{"formula": "Al-decorated Σ5(001) twist GB in fcc-Cu", "case": "1.56 solute atoms/nm²", "xc": "DFT-PBEsol", "remark": "the same calculation in r2SCAN missed its lab check", "energy change on moving the solute from its most stable bulk Cu site to the most stable segregation site (negative if bound) [eV]": -0.13}